Calculated properties

Compound, Symmetry, Case, Method, Surface energy γ [J m⁻²], experimental value
Ir₂Si, Pnma, "(101) surface, Si termination above Ir", r²SCAN, 2.49, -
hexagonal perovskite Ba₃Cr₂O₉W, -, "(10-10) surface, 2 O termination above Ba₂Cr₂O₂", r²SCAN+U, 1.26, -
AgCrF₇, Pnma, "(010) surface, 2 F termination above AgCrF₃", r²SCAN, 0.10, -
U2O2Te, I4/mmm, "(103) surface, ending in O over U", r²SCAN, 0.68, -
NbPSe, Immm, "(010) surface, P termination above Nb₂Se₂", r²SCAN, 0.52, -
Cl₅CoCs₃, I4/mcm, "(100) surface, Cs termination above 2 Cl", r²SCAN+U+rVV10, 0.23, -
PtSiTm, Pnma, "(101) surface, Tm₂PtSi termination above Pt", r²SCAN, 1.38, -
Pd₄Sc₅Si₆, Immm, "(100) surface, Pd4Sc5Si6 termination above Pd4Sc5Si6", r²SCAN, 1.97, -
IrRhTiZn, F-43m, "(110) surface, IrRhTiZn termination above IrRhTiZn", r²SCAN, 2.38, -
Ge₂P₆Sr₅, Pbam, "(100) surface, a half layer of Sr termination above P", r²SCAN+rVV10, 0.70, -
spinel MgSc2Se4, Fd-3m, "(111) surface, ending in half a plane of Sc over Mg", r²SCAN, 0.76, -
Ag2SiO3, P212121, "(011) surface, ending in Ag over half a plane of Ag and O", r²SCAN, 0.72, -
Al₄CoMn₃, P4/mmm, "(104) surface, Al4CoMn3 termination above Al4CoMn3", r²SCAN, 1.77, -
Mo₃V₄W₄, C2/m, "(311) surface, Mo3V4W4 termination above Mo3V4W4", r²SCAN, 3.18, -
BaF₆Mo, P-1, "(01-1) surface, F termination above F, F and BaMo", r²SCAN+U, 0.25, -
AuGeSc, P6₃mc, "(10-10) surface, AuGe termination above 2 Sc", r²SCAN, 1.56, -
La₅Nb₂O₁₂, C2/m, "(11-2) surface, O termination above NbO₄", r²SCAN, 0.70, -
rock-salt InSe, Fm-3m, "(110) surface, InSe termination above InSe", r²SCAN, 0.22, -
Ba₂In₂O₅, Pmm2, "(010) surface, a half layer of InO₂ termination above Ba", r²SCAN, 1.26, -
GeMgNi, Pnma, "(001) surface, Mg termination above Ge", r²SCAN, 1.31, -
T′-La2CuO4, I4/mmm, "(001) surface, ending in half a plane of CuO2 over La", r²SCAN, 1.17, -
anti-Ruddlesden–Popper As₂Ca₄O, -, "(103) surface, a half layer of Ca termination above As", r²SCAN, 0.97, -
Rh2O3(II)-type Fe2O3, Pbcn, "(101) surface, ending in O over Fe", r²SCAN+U, 1.41, "Fe2O3 (haematite, R-3c): mean surface energy 1.357 J/m² (surface free energy in vacuo)"
In3VO6, R-3, "(14-50) surface, ending in O (out of InO2) over O, InO (out of InO2) and In2O3", r²SCAN, 1.26, -
SiTe, Cmc2₁, "(010) surface, Te termination above Si", r²SCAN+rVV10, 0.16, -
C₈H₁₈Cu₃N₁₂O₆S₂, P-1, "(001) surface, H termination above H, H, C and N", r²SCAN+rVV10, 0.11, -
H₆Li₃Rh, Pnma, "(101) surface, H (out of LiH) termination above Li, Li (out of LiH) and 2 H", r²SCAN, 0.40, -
Ag₅Eu, P6/mmm, "(10-11) surface, a half layer of Ag termination above Ag and EuAg₂", r²SCAN, 0.92, -
BiNSr₂Zn, P2₁/m, "(10-1) surface, Bi termination above Sr", r²SCAN+rVV10, 0.78, -
TiNb4S8, P63/mmc, "(0001) surface, ending in half a plane of Ti over 4 S", r²SCAN, 0.80, -
Al₇Au₃Nd, R-3c, "(0001) surface, a half layer of Nd termination above 3 Al", r²SCAN, 1.64, -
CoCr₂Se₄, C2/m, "(100) surface, a half layer of Co termination above Se", r²SCAN, 0.53, -